{"formula": "cubic ZrOS", "case": "point defect Zr_i", "xc": "r²SCAN with HSE06 band edges", "unpaired electrons (charge +4)": 0.00, "unpaired electrons (charge +3)": 1, "unpaired electrons (charge +2)": 0.00, "unpaired electrons (charge +1)": 1, "unpaired electrons (charge 0)": 0.00}